Calculated properties

the gas-phase dissociative electron attachment e⁻ + P(NHMe)3 → P(NHMe)2 + NHMe⁻ / PBE0-D3(BJ)//ωB97X-D3(BJ) (remark: not checked against measurements) / thermochemical threshold E_th(0 K) 2.85 eV
the gas-phase ion-pair formation e⁻ + CoFCl(tmeda) → CoF(tmeda)⁺ + Cl⁻ + e⁻, tmeda: tetramethylethylenediamine / PBE0-D3(BJ)//ωB97X-D3(BJ) (remark: not checked against measurements) / thermochemical threshold E_th(0 K) 6.21 eV
gas-phase dissociative electron attachment e⁻ + CrO2(NMe2)2 → CrO(NMe2)2⁻ + O / ωB97M-V//ωB97X-D3(BJ) (remark: not checked against measurements; the double hybrid and the other functionals disagree) / thermochemical threshold E_th(0 K) 3.13 eV
gas-phase ion-pair formation e⁻ + Cu(nacnac)(CNMe) → Cu(nacnac)⁺ + CNMe⁻ (as loosely held pieces) + e⁻, CNMe: methyl isocyanide, nacnac: N,N'-dimethyl-2,4-pentanediiminato / ωB97M-V//ωB97X-D3(BJ) (remark: not checked against measurements) / thermochemical threshold E_th(0 K) 8.24 eV